a learned potential, on a structure that the potential relaxed and DFT didn't gives Nd2Cu3Zn3Ge3 [P-62m] a V_MLIP (MLIP-relaxed geometry, not DFT-relaxed) of 17.63 Å^3/atom, an E_f (MLIP energy and geometry, not DFT-relaxed) of -0.428 eV/atom and a MLIP energy above competing phases (MLIP-relaxed structure, no DFT relaxation) of 76 meV atom⁻¹.